Computed values

DFT (r2SCAN) gives AlCuLu (P$\bar{6}$2m) a net magnetization of 0.00 Bohr magnetons per atom. DFT (r2SCAN) predicts that CdCu$_{4}$Nb (F$\bar{4}$3m) has a volume of 13.8 Å³/atom. r2SCAN, of the electrons alone, at long wavelengths gives FH$_{3}$Li$_{4}$ (P3m1) an optical refractive index of 1.627 and an optical birefringence of 0.014. DFT (r2SCAN) gives C$_{9}$H (C2/m) (remark: the magnetic order is undecided) a maximum local magnetic moment of 0.12 μ_B, a spontaneous magnetization of 0.02 T, a magnitude of the spin polarisation of the Fermi-level density of states of 6 % and an E(lowest non-FM order) − E(FM) of 55 meV per magnetic atom. DFT (r2SCAN) gives Li$_{3}$PdRh (R$\bar{3}$m) a maximum local magnetic moment of 0.80 μ_B, a spontaneous magnetization of 0.00 T, a magnitude of the spin polarisation of the Fermi-level density of states of 0.0 % and an E(lowest non-FM order) − E(FM) of -8 meV per magnetic atom. DFT-PBEsol predicts that ThSbSe (P4/nmm) has a smallest principal value of the phonon-limited resistivity tensor at 300 K of 9.99 uOhm cm, an electrical resistivity anisotropy ratio (max/min) of 15.63 and an electrical resistivity of a square nanowire 8 nm wide at 300 K of 26.8 uOhm cm. DFT (r2SCAN) gives Ba$_{4}$Ge (Pm$\bar{3}$m) a median-to-maximum ratio of the plasma frequencies along the three principal axes of 1. DFT (r2SCAN) predicts that K$_{2}$LiNbO$_{4}$ (Pca2$_{1}$) has a crystallographic density D$_{x}$ of 3.09 g/cm3, a formation energy with respect to competing phases of 20 meV per atom and a cohesive energy of 5.09 eV per atom. DFT (r2SCAN) gives LaLu$_{5}$Rh$_{2}$Ru$_{2}$ (P4/mmm) a volume of 21.4 Å³/atom. DFT (r2SCAN) predicts that LiNbO$_{4}$Rb$_{2}$ (Cmc2$_{1}$) has a net magnetization of 0.00 Bohr magnetons per atom. DFT (r2SCAN) gives PbSrTl$_{5}$Tm (Immm) a volume of 28.1 Å³/atom. DFT (r2SCAN) predicts that AgCl$_{2}$Li (Pmn2$_{1}$) has a ΔE$_{f}$ of -1.33 eV per atom. DFT (r2SCAN) predicts that HfTaRu2 (Fm-3m) has a crystallographic density D$_{x}$ of 14.37 g/cm3, a cohesive energy of 7.32 eV per atom and a N(E$_{F}$) of 0.762 per eV per atom. DFT (r2SCAN) gives BrOSb (P4/nmm) a ΔE$_{f}$ of -1.05 eV per atom. HSE06+D3 gives CaGe$_{2}$K$_{2}$O$_{12}$Te$_{2}$ (P$\bar{3}$) a net magnetization of 0.00 Bohr magnetons per atom. DFT-PBEsol gives HLiPd (P4/mmm) a mean linear thermal expansion coefficient at 300 K (full QHA, PBEsol) of 23.9 ppm/°C and a proportion of the expansion from γ > 0 modes offset by γ < 0 modes at 300 K in PBEsol of 0.0 %.